Calculated properties

* the gas-phase dissociative ionization e⁻ + MoCl2Br3 → MoClBr3⁺ + Cl + 2 e⁻: B2GP-PLYP-D3(BJ)//ωB97X-D3(BJ) (remark: not checked against measurements) thermochemical threshold at 0 K 10.25 eV
* gas-phase dipolar dissociation e⁻ + Ag(CO) → CO⁺ + Ag⁻ + e⁻: r2SCAN-D4//ωB97X-D3(BJ) (remark: not checked against measurements) thermochemical threshold at 0 K 12.80 eV
* gas-phase dissociative ionization e⁻ + SeCl(NMe2) → Se(NMe2) + Cl⁺ + 2 e⁻: B2GP-PLYP-D3(BJ)//ωB97X-D3(BJ) (remark: not checked against measurements) thermochemical threshold at 0 K 15.37 eV
* the gas-phase dissociative ionization e⁻ + TaF5(OMe2) → TaF4(OMe2)⁺ + F + 2 e⁻: r2SCAN-D4//ωB97X-D3(BJ) (remark: not checked against measurements) thermochemical threshold at 0 K 12.54 eV
* gas-phase dissociative electron attachment e⁻ + SiCpF → SiF⁻ + Cp: r2SCAN-D4//ωB97X-D3(BJ) (remark: not checked against measurements) thermochemical threshold at 0 K 2.17 eV
* gas-phase ion-pair formation e⁻ + Hf(OMe)3(SMe) → Hf(OMe)2(SMe)⁺ + OCH3⁻ + e⁻: PBE0-D3(BJ)//ωB97X-D3(BJ) (remark: not checked against measurements) thermochemical threshold at 0 K 9.63 eV
* gas-phase dissociative ionization e⁻ + Hmmp → mmp⁺ (rearranged) + H + 2 e⁻, parent molecule: 1-methoxy-2-methyl-2-propanol, mmp: 1-methoxy-2-methyl-2-propoxyl radical: PBE0-D3(BJ)//ωB97X-D3(BJ) thermochemical threshold at 0 K 9.87 eV
* the gas-phase dissociative ionization e⁻ + AlCl2(AsH3) → AlCl(AsH3) + Cl⁺ + 2 e⁻: ωB97M-V//ωB97X-D3(BJ) (remark: not checked against measurements) thermochemical threshold at 0 K 16.11 eV
* the gas-phase dissociative ionization e⁻ + SiH2(NiPr2) → SiH(NiPr2) + H⁺ + 2 e⁻: PBE0-D3(BJ)//ωB97X-D3(BJ) (remark: not checked against measurements) thermochemical threshold at 0 K 15.84 eV
* gas-phase dissociative electron attachment e⁻ + BCl3(NCMe) → BCl2(NCMe) + Cl⁻, NCMe: acetonitrile: PBE0-D3(BJ)//ωB97X-D3(BJ) (remark: not checked against measurements) thermochemical threshold at 0 K -0.04 eV
* polar dissociation of an isolated ZrCl₃(NH₂) molecule to ZrCl₃⁺ and NH₂⁻ by electron impact: r2SCAN-D4//ωB97X-D3(BJ) (remark: not checked against measurements) thermochemical threshold at 0 K 11.36 eV
* the gas-phase ion-pair formation e⁻ + TaF5(py) → TaF5⁻ + pyridine⁺ + e⁻, py: pyridine: B2GP-PLYP-D3(BJ)//ωB97X-D3(BJ) (remark: not checked against measurements) thermochemical threshold at 0 K 9.57 eV
* gas-phase dissociative electron attachment e⁻ + Cu(OtBu) → Cu⁻ + OtBu: ωB97M-V//ωB97X-D3(BJ) (remark: not checked against measurements) thermochemical threshold at 0 K 1.56 eV
* the gas-phase dissociative electron attachment e⁻ + SnCl3(NEtMe) → SnCl2(NEtMe)⁻ + Cl: B2GP-PLYP-D3(BJ)//ωB97X-D3(BJ) (remark: not checked against measurements) thermochemical threshold at 0 K 0.14 eV
* gas-phase dissociative electron attachment e⁻ + TaMeCl3 → TaMeCl2⁻ + Cl: B2GP-PLYP-D3(BJ)//ωB97X-D3(BJ) (remark: not checked against measurements; a ground state's spin is unsure) thermochemical threshold at 0 K 3.57 eV
* gas-phase dissociative ionization e⁻ + Hf(EtCp)(NMe2)2 → Hf(EtCp)(NMe2)⁺ (rearranged) + NMe2 + 2 e⁻: B2GP-PLYP-D3(BJ)//ωB97X-D3(BJ) (remark: not checked against measurements) thermochemical threshold at 0 K 9.14 eV
* the gas-phase ion-pair formation e⁻ + AuCl(NH3) → Au(NH3)⁺ + Cl⁻ + e⁻: PBE0-D3(BJ)//ωB97X-D3(BJ) (remark: not checked against measurements) thermochemical threshold at 0 K 7.63 eV
* gas-phase dissociative ionization e⁻ + SiBr(NMe2) → SiBr + NMe2⁺ + 2 e⁻: CCSD(T)//ωB97X-D3(BJ) (remark: not checked against measurements; a ground state's spin is unsure; the ion is taken intact, though it has a lower isomer) thermochemical threshold at 0 K 12.98 eV
* the gas-phase dissociative ionization e⁻ + SiHFClI → SiHFI⁺ + Cl + 2 e⁻: r2SCAN-D4//ωB97X-D3(BJ) (remark: not checked against measurements) thermochemical threshold at 0 K 12.49 eV
* gas-phase dissociative electron attachment e⁻ + Ga(dmae) → Ga⁻ + dmae, dmae: 2-dimethylaminoethoxo: CCSD(T)//ωB97X-D3(BJ) (remark: not checked against measurements; an atom's spin-orbit lowering may be too small) thermochemical threshold at 0 K 4.31 eV
* dissociative electron attachment to gas-phase GaH(OH₂) producing GaH⁻ and H₂O: CCSD(T)//ωB97X-D3(BJ) (remark: not checked against measurements) thermochemical threshold at 0 K 0.11 eV
* gas-phase ion-pair formation e⁻ + ZrCl3(OMe) → ZrCl2(OMe)⁺ + Cl⁻ + e⁻: B2GP-PLYP-D3(BJ)//ωB97X-D3(BJ) (remark: not checked against measurements) thermochemical threshold at 0 K 8.63 eV
* the gas-phase ion-pair formation e⁻ + Zr(NMe2)2(OH)2 → Zr(NMe2)(OH)2⁺ + NMe2⁻ + e⁻: B2GP-PLYP-D3(BJ)//ωB97X-D3(BJ) (remark: not checked against measurements) thermochemical threshold at 0 K 9.12 eV
* dissociative electron attachment to gas-phase SbF₂Cl yielding SbFCl⁻ + F: CCSD(T)//ωB97X-D3(BJ) (remark: not checked against measurements; a ground state's spin is unsure) thermochemical threshold at 0 K 3.22 eV
* electron-impact dissociative attachment of HNiPr₂ gas forming (CH₃)₂CHNHCH(CH₂)CH₃ and H⁻, parent molecule: diisopropylamine: ωB97M-V//ωB97X-D3(BJ) (remark: not checked against measurements) thermochemical threshold at 0 K 3.55 eV
* the gas-phase dissociative electron attachment e⁻ + PtOCl → PtO + Cl⁻: CCSD(T)//ωB97X-D3(BJ) (remark: not checked against measurements; some of this molecule's thresholds have a large triples correction; a ground state's spin is unsure) thermochemical threshold at 0 K -0.22 eV
* gas-phase dissociative electron attachment e⁻ + BMe(OiPr) → BMe + OiPr⁻: ωB97M-V//ωB97X-D3(BJ) (remark: not checked against measurements) thermochemical threshold at 0 K 2.90 eV
* the gas-phase dissociative ionization e⁻ + InMe2(dmp) → InMe(dmp) + CH3⁺ + 2 e⁻, dmp: 3-dimethylaminopropyl: PBE0-D3(BJ)//ωB97X-D3(BJ) (remark: not checked against measurements) thermochemical threshold at 0 K 12.70 eV
* gas-phase dissociative ionization e⁻ + GaMeF → GaMe⁺ + F + 2 e⁻: B2GP-PLYP-D3(BJ)//ωB97X-D3(BJ) (remark: not checked against measurements) thermochemical threshold at 0 K 11.81 eV
* electron-impact dissociative attachment of SiFI₃ gas forming SiFI₂ and I⁻: ωB97M-V//ωB97X-D3(BJ) (remark: not checked against measurements) thermochemical threshold at 0 K 0.04 eV
* gas-phase dissociative electron attachment e⁻ + GeCl4(PMe3) → GeCl3(PMe3) + Cl⁻: B2GP-PLYP-D3(BJ)//ωB97X-D3(BJ) (remark: not checked against measurements) thermochemical threshold at 0 K -0.30 eV
* gas-phase EI fragmentation pathway WO₂(NH₂)₂ + e⁻ → [WO₂(NH₂)]⁺ + NH₂ + 2e⁻: CCSD(T)//ωB97X-D3(BJ) (remark: not checked against measurements) thermochemical threshold at 0 K 12.85 eV